First-principles data

| Formula | Symmetry | Case | Functional | Remark | Result | experiment |
|---|---|---|---|---|---|---|
| K2P2O5F2 | C2/c | substitutional antimony impurity at the phosphorus site, substitution level 1/8 | DFT-HSE06 | - | a-axis lattice constant 13.02 Å; lattice parameter b 7.964 Å; cell parameter along the c axis 7.328 Å; average of the 4 shortest interatomic distances from the doping site 1.864 Å; volume change per atom 3.185 % | - |
| SnPt2S2Se4 | C2/m | - | HSE06+D3 | - | a-axis lattice constant 13.12 Å; lattice parameter b 3.688 Å; cell parameter along the c axis 8.450 Å; density 7.391 g/cm³; avg. NN distance r_NN 2.450 Å; angle β between the conventional lattice vectors a and c 102.5 degrees | - |
| Nb2W4C3N3 | P3m1 | - | DFT-r2SCAN | - | a-axis lattice constant 2.930 Å; cell parameter along the c axis 17.18 Å | - |
| SrCuTaS4 | P2_1/m | - | DFT-r2SCAN | - | a-axis lattice constant 5.667 Å; lattice parameter b 8.628 Å; cell parameter along the c axis 7.641 Å; density 4.144 g/cm³; avg. NN distance r_NN 2.380 Å; angle β between the conventional lattice vectors a and c 99.02 degrees | - |
| FeB | P-6m2 | - | DFT-r2SCAN | - | a-axis lattice constant 2.632 Å; cell parameter along the c axis 2.673 Å; density 6.901 g/cm³; avg. NN distance r_NN 2.024 Å; average distance d_avg from Fe to the 6 nearest atoms 2.024 Å | FeB (orthorhombic, Pnma): density 6.73 g/cm³ |
| Y6Co2Zn | Immm | substitutional iron impurity at the cobalt site (9-fold site), substitution level 1/8 | DFT-r2SCAN | doubtful | a-axis lattice constant 9.333 Å; lattice parameter b 9.654 Å; cell parameter along the c axis 9.936 Å; mean nearest-neighbor distance d_NN of the dopant site 2.152 Å; volume change per atom 2.148 % | - |
| Ba3W2O9 | R-3c | substitutional iridium impurity at the tungsten site, substitution level 1/4 | DFT-r2SCAN | - | a-axis lattice constant 10.13 Å; cell parameter along the c axis 14.01 Å; average of the 3 shortest interatomic distances from the doping site 1.865 Å; volume change per atom -0.404 % | - |
| Mn2Ga2Sn | P-3m1 | - | DFT-r2SCAN | - | a-axis lattice constant 4.463 Å; cell parameter along the c axis 5.101 Å; density 6.947 g/cm³; avg. NN distance r_NN 2.546 Å; min. internuclear distance 2.516 Å | - |
| MgAl2B6 | - | (10-10) film, about 14 Å thick ({11-20} on the underlying hexagonal axes) | DFT-PBEsol | - | a-axis lattice constant 3.283 Å; lattice parameter b 5.241 Å; avg. NN distance r_NN 1.936 Å; thickness excluding van der Waals radii 12.32 Å | - |
| CaAu6Zn6 | C2/m | substitutional gallium impurity at the zinc site (site 2 of 2), substitution level 1/12 | DFT-r2SCAN | - | a-axis lattice constant 10.41 Å; lattice parameter b 9.319 Å; cell parameter along the c axis 5.208 Å; average of the 10 shortest interatomic distances from the doping site 2.707 Å; volume change per atom 0.484 % | - |
| SnGe3Si3 | R3m | - | DFT-PBEsol | - | a-axis lattice constant 4.022 Å; cell parameter along the c axis 69.05 Å | - |
| Ag2CuAl | P4mm | substitutional gallium impurity at the aluminum site, substitution level 1/8 | DFT-r2SCAN | - | a-axis lattice constant 2.983 Å; cell parameter along the c axis 6.804 Å; average of the 13 shortest interatomic distances from the doping site 2.777 Å; volume change per atom 0.123 % | - |
| Cu3VS3Te | R3m | - | DFT-r2SCAN | - | a-axis lattice constant 7.942 Å; cell parameter along the c axis 9.151 Å | - |
| Ga2Al4AsSb5 | C2 | substitutional tellurium impurity at the antimony site (site 2 of 5), substitution level 1/15 | DFT-r2SCAN | - | a-axis lattice constant 6.121 Å; lattice parameter b 18.16 Å; cell parameter along the c axis 6.122 Å; average of the 4 shortest interatomic distances from the doping site 2.759 Å; volume change per atom 0.769 % | - |
| HfZrTiTe6 | Cm | - | r²SCAN+D3(BJ) | - | a-axis lattice constant 20.33 Å; lattice parameter b 3.908 Å; cell parameter along the c axis 6.661 Å; density 6.796 g/cm³; avg. NN distance r_NN 2.826 Å; angle β between the conventional lattice vectors a and c 90.14 degrees | - |
| W2MoAl3N6 | P3m1 | - | DFT-PBEsol | - | a-axis lattice constant 3.004 Å; cell parameter along the c axis 16.98 Å | - |
| Cd4ZnS4Te | R3m | - | DFT-HSE06 | - | a-axis lattice constant 4.181 Å; cell parameter along the c axis 51.73 Å; density 4.902 g/cm³; avg. NN distance r_NN 2.515 Å; min. internuclear distance 2.339 Å | - |
| Mg4Pt2PdAg | R-3m | - | DFT-r2SCAN | - | a-axis lattice constant 4.494 Å; cell parameter along the c axis 22.05 Å | - |
| CdAs2 | P2_1/c | - | DFT-r2SCAN | - | a-axis lattice constant 9.933 Å; lattice parameter b 8.051 Å; cell parameter along the c axis 8.459 Å; density 5.272 g/cm³; avg. NN distance r_NN 2.498 Å; angle β between the conventional lattice vectors a and c 102.4 degrees | CdAs2 (tetragonal, I4122): density 5.88 g/cm³ |
| Mg2BiVO6 | Cmcm | - | DFT-r2SCAN | - | a-axis lattice constant 7.909 Å; lattice parameter b 12.31 Å; cell parameter along the c axis 5.447 Å | - |
| MgRuO4 | - | (001) surface slab, thickness ≈ 10 Å, indices referred to the ordered cell | DFT-PBEsol | - | a-axis lattice constant 4.521 Å; lattice parameter b 5.607 Å; avg. NN distance r_NN 1.850 Å; thickness excluding van der Waals radii 9.293 Å | - |
| Nb3Si5C8 | P3m1 | substitutional tantalum impurity at the niobium site (site 3 of 3), 8.33% Ta substitution | DFT-r2SCAN | - | a-axis lattice constant 3.184 Å; cell parameter along the c axis 21.59 Å; average of the 4 shortest interatomic distances from the doping site 2.072 Å; volume change per atom -0.015 % | - |
| Y2Sc3In2N7 | R3m | substitutional arsenic impurity at the nitrogen site (site 3 of 7), substitution level 1/21 | DFT-r2SCAN | - | a-axis lattice constant 3.351 Å; cell parameter along the c axis 56.44 Å; average of the 6 shortest interatomic distances from the doping site 2.579 Å; volume change per atom 3.323 % | - |
| Ca2NbPt3Ge4 | C222 | substitutional silicon impurity at the germanium site (site 3 of 3), substitution level 1/12 | DFT-r2SCAN | - | a-axis lattice constant 5.903 Å; lattice parameter b 5.907 Å; cell parameter along the c axis 10.93 Å; average of the 5 shortest interatomic distances from the doping site 2.523 Å; volume change per atom -0.453 % | - |
| VP2O7 | P1 | Cl substituting for O (site 2 of 4), 1 in 28 | DFT-HSE06 | - | a-axis lattice constant 4.295 Å; lattice parameter b 16.03 Å; cell parameter along the c axis 8.169 Å; mean nearest-neighbor distance d_NN of the dopant site 1.935 Å; volume change per atom 2.453 % | - |
| BaPtGaSn2 | I4mm | - | DFT-PBEsol | - | a-axis lattice constant 4.752 Å; cell parameter along the c axis 10.88 Å | - |
| SrAs2O6 | P6_3/mcm | - | DFT-HSE06 | - | a-axis lattice constant 4.854 Å; cell parameter along the c axis 10.93 Å; density 4.967 g/cm³; avg. NN distance r_NN 1.906 Å; min. internuclear distance 1.829 Å | - |
| Co7Ga | Fm-3m | - | DFT-PBEsol | - | a-axis lattice constant 6.995 Å | - |
| 2H-WTe2 | P63/mmc | Zn substituting for W, 1 in 8 | r²SCAN+rVV10 | - | a-axis lattice constant 3.569 Å; cell parameter along the c axis 14.21 Å; average of the 6 shortest interatomic distances from the doping site 2.815 Å; volume change per atom 1.779 % | - |
| Ti3V3C5N | P4/mmm | substitutional oxygen impurity at the carbon site (site 3 of 3), substitution level 1/20 | DFT-r2SCAN | doubtful: the cells may be in different spin or electronic states, so their differences needn't come from the stated change | a-axis lattice constant 2.995 Å; cell parameter along the c axis 12.67 Å; volume change per atom 0.396 % | - |
| La4Ga3Sn | Pmm2 | - | DFT-r2SCAN | - | a-axis lattice constant 4.297 Å; lattice parameter b 4.673 Å; cell parameter along the c axis 11.66 Å | - |
| Cd5STe4 | I-4m2 | substitutional chlorine impurity at the sulfur site, substitution level 1/5 | DFT-r2SCAN | - | a-axis lattice constant 4.587 Å; cell parameter along the c axis 31.89 Å; average of the 4 shortest interatomic distances from the doping site 2.901 Å; volume change per atom 1.500 % | - |